DFT results

HSE06-D3(BJ)//r²SCAN+rVV10 run on otherwise H-covered Si(001) with a (2×1) reconstruction, reaction SiH2I2(g) → SiH2I* + I* (dissociative adsorption) at the two atoms of one dimer (bare Si and bare Si), 2.36 nm² cell (remark: not checked against measurements) finished: adsorption energy before reaction (negative if bound) = -0.91 eV, reaction energy (from the separated reactants to the product) = -3.06 eV
HSE06-D3(BJ)//r²SCAN+rVV10 run on α-cristobalite SiO2(101) with single silanols (one OH per surface Si) at 4.9 per nm², reaction O-H* + SiMe3(OEt) → O-SiMe3* + EtOH (first ligand exchange), 1.63 nm² cell (remark: not checked against measurements) finished: adsorption energy before reaction (negative if bound) = -0.93 eV, reaction energy (from the separated reactants to the separated products) = -0.56 eV, reaction energy (from the separated reactants to the adsorbed products, before desorption) = -1.41 eV, desorption energy of the gaseous product = 0.86 eV
HSE06-D3(BJ)//r²SCAN+rVV10 with a ωB97M-V cluster correction run on (2×1) Si0.5Ge0.5(100) with one hydrogen atom chemisorbed on each atom of the surface dimers, etch step (*Ge)2Si(OH)2 + H2O(g) → (*Ge)Si(OH)3 + *GeH (H2O breaking the Si-Ge back bond; once the site has reacted with 1 H2O), at the Si that starts bonded to O at 1.64, O at 1.65, Ge at 2.38 and Ge at 2.39 Å, whose 2.38 Å bond breaks, 1.22 nm² cell (remark: not checked against measurements; one random arrangement of the alloy) finished: adsorption energy before reaction (negative if bound) = -0.45 eV, reaction energy (from the separated reactants to the product) = -0.79 eV
r²SCAN+rVV10 run on β-Si3N4(0001), surface coverage 6.0 NH2 nm⁻² and 6.0 NH nm⁻², reaction Ru(dmbd)(CO)3 → Ru(dmbd)(CO)2* + CO (neutral ligand's displacement; dmbd = 2,3-dimethylbutadiene), 1.50 nm² cell (remark: not checked against measurements) finished: adsorption energy before reaction (negative if bound) = -0.59 eV, reaction energy (from the separated reactants to the separated products) = 0.44 eV, reaction energy (from the separated reactants to the adsorbed products, before desorption) = 0.26 eV, desorption energy of the gaseous product = 0.18 eV